Computed values

compound  system  theory  remark  result
a-SiO₂ slab with a surface OH concentration of 4.1 per nm²  reaction O-H* + SiI4 → O-SiI3* + HI (first ligand exchange), 1.45 nm² cell  r2SCAN+rVV10  not checked against measurements; one patch of a glass that a learned potential made  adsorption energy before reaction (negative if bound) -0.79 eV; reaction energy (from the separated reactants to the separated products) -0.50 eV; reaction energy (from the separated reactants to the separated products, at the best site found) -0.79 eV; reaction energy (from the separated reactants to the adsorbed products, before desorption) -0.78 eV; desorption energy of the gaseous product 0.28 eV
amorphous Si3N4 with 4.3 NH2 and 4.3 NH per nm²  etch step (*N)2Si(OH)2 + H2O(g) → (*N)Si(OH)3 + *NH (H2O breaking the Si-N back bond, with a neighbouring group of the surface as the proton's relay; once the site has reacted with 1 H2O), at the Si that starts bonded to O at 1.65, O at 1.66, N at 1.74 and N at 1.74 Å, whose 1.74 Å bond breaks, 1.16 nm² cell  HSE06-D3(BJ)//r2SCAN+rVV10  not checked against measurements; one patch of a glass that a learned potential made; one site of one small amorphous model; the surface is metastable, as it has a lower form  adsorption energy before reaction (negative if bound) -0.70 eV; reaction energy (from the separated reactants to the product, at the best site found) -1.38 eV
Si(110):H (1 H per top Si)  etch step (*Si)(*SiH)2Si(CH3) + HF(g) → (*Si)(*SiH)SiF(CH3) + *SiH2 (HF breaking the Si-Si chain bond), 1.25 nm² cell  HSE06-D3(BJ)//r2SCAN+rVV10  not checked against measurements  adsorption energy before reaction (negative if bound) -0.17 eV; reaction energy (from the separated reactants to the product) 0.37 eV; reaction energy (from the separated reactants to the product, at the best site found) 0.29 eV
GaN(0001) with co-adsorbed H on surrounding sites  reaction NH3(g) + CH3* → NH2* + CH4(g) (exchange with a surface group; the molecule's H atom bonds to the surface group's C atom, and the rest of the molecule stays on the surface) at a surface Al atom next to Ga, H on three top atoms in four, a neighbouring Ga bears H, 1.05 nm² cell  rev-vdW-DF2//r2SCAN+rVV10  not checked against measurements  adsorption energy before reaction (negative if bound) -1.77 eV; reaction energy (from the separated reactants to the separated products) -1.06 eV; reaction energy (from the separated reactants to the adsorbed products, before desorption) -1.30 eV; desorption energy of the gaseous product 0.23 eV
otherwise hydrogen-covered germanium (001)-(2×1) surface  reaction SiF4(g) → SiF3* + F* (dissociative adsorption) at the two atoms of one dimer (bare Ge and bare Ge), 2.56 nm² cell  HSE06-D3(BJ)//r2SCAN+rVV10  not checked against measurements  adsorption energy before reaction (negative if bound) -0.31 eV; reaction energy (from the separated reactants to the product) -0.72 eV
clean InP(110)  reaction Zn(C2H5)2(g) → ZnC2H5* + C2H5* (dissociative adsorption; ZnC2H5 goes to the P atom and C2H5 to the In atom) at two bonded surface atoms (bare In and bare P), 1.47 nm² cell  rev-vdW-DF2//r2SCAN+rVV10  not checked against measurements  adsorption energy before reaction (negative if bound) -0.80 eV; reaction energy (from the separated reactants to the product) -1.30 eV
Si₀.₅Ge₀.₅(100)-(2×1):H (one H per dimer atom)  etch step (*Ge)(*Si)Ge(OH)2 + H2O(g) → (*Ge)Ge(OH)3 + *SiH (H2O breaking the Ge-Si back bond; once the site has reacted with 1 H2O), at the Ge that starts bonded to O at 1.79, O at 1.80, Si at 2.40 and Ge at 2.44 Å, whose 2.40 Å bond breaks, 1.22 nm² cell  HSE06-D3(BJ)//r2SCAN+rVV10 with a CCSD(T) cluster correction  not checked against measurements; one random arrangement of the alloy  adsorption energy before reaction (negative if bound) -0.44 eV; reaction energy (from the separated reactants to the product) 0.03 eV
bare GaAs(110)  reaction H2O(g) → OH* + H* (dissociative adsorption; OH goes to the Ga atom and H to the As atom) at two bonded surface atoms (bare Ga and bare As), 1.35 nm² cell  HSE06-D3(BJ)//r2SCAN+rVV10  not checked against measurements  adsorption energy before reaction (negative if bound) -0.92 eV; reaction energy (from the separated reactants to the product) 0.06 eV; reaction energy (from the separated reactants to the product, at the best site found) -0.45 eV
clean Ge(001)-(2×1) surface  reaction SiH3CH3(g) → SiH2CH3* + H* (dissociative adsorption; SiH2CH3 goes to the P atom and H to the Ge atom) at the two atoms of one dimer (bare Ge and bare P), 2.56 nm² cell  rev-vdW-DF2//r2SCAN+rVV10  not checked against measurements  adsorption energy before reaction (negative if bound) -0.36 eV; reaction energy (from the separated reactants to the product) -1.22 eV
OH-terminated α-Al₂O₃(0001) with a bridging-OH coverage of 15.3 per nm²  reaction O-H* + Mn(EtCp)2 → O-Mn(EtCp)* + EtCpH (first ligand exchange), 1.37 nm² cell  RPBE//r2SCAN+rVV10  not checked against measurements; the gas's spin state is unsure  adsorption energy before reaction (negative if bound) 0.85 eV; reaction energy (from the separated reactants to the separated products) -0.06 eV; reaction energy (from the separated reactants to the separated products, at the best site found) 0.04 eV; reaction energy (from the separated reactants to the adsorbed products, before desorption) 0.26 eV
hydroxylated monoclinic HfO2(-111), with 2.3 terminal OH, 2.3 bridging OH and 2.3 H2O per nm²  reaction O-H* + SiCl4 → O-SiCl3* + HCl (first ligand exchange), 1.31 nm² cell  RPBE//r2SCAN+rVV10  not checked against measurements; includes a rearrangement of the surface; other bonds change too; that state lies past the path's highest saddle  adsorption energy before reaction (negative if bound) 0.88 eV
otherwise adsorbate-free InSb(110) surface  reaction AsH2C(CH3)3(g) + CH3* → AsHC(CH3)3* + CH4(g) (exchange with a surface group; the molecule's H atom bonds to the surface group's C atom, and the rest of the molecule stays on the surface) at a surface In atom, a neighbouring Sb bears H, 1.80 nm² cell  RPBE//r2SCAN+rVV10  not checked against measurements  adsorption energy before reaction (negative if bound) -0.03 eV; reaction energy (from the separated reactants to the separated products) -0.61 eV; reaction energy (from the separated reactants to the adsorbed products, before desorption) -0.47 eV; desorption energy of the gaseous product -0.14 eV
(100) face of ZnCl₂ in the δ phase  ligand transfer Cl* + Zn(C2H5)2 → C2H5* + ZnCl(C2H5), which hands C2H5 to a top Zn atom (originally bonded to 4 Cl), 1.82 nm² cell  r2SCAN+rVV10  not checked against measurements  adsorption energy before reaction (negative if bound) -0.54 eV; reaction energy (from the separated reactants to the separated products) 0.52 eV; reaction energy (from the separated reactants to the adsorbed products, before desorption) 0.09 eV; desorption energy of the gaseous product 0.44 eV; reaction energy (from the separated reactants to the separated products, in the surface's lowest form found) 0.33 eV
otherwise hydrogen-covered germanium (001)-(2×1) surface  reaction SiH3Cl(g) → SiH3* + Cl* (dissociative adsorption; SiH3 goes to the Ge atom and Cl to the Sn atom) at the two atoms of one dimer (bare Ge and bare Sn), 2.56 nm² cell  rev-vdW-DF2//r2SCAN+rVV10  not checked against measurements  adsorption energy before reaction (negative if bound) -0.43 eV; reaction energy (from the separated reactants to the product) -1.11 eV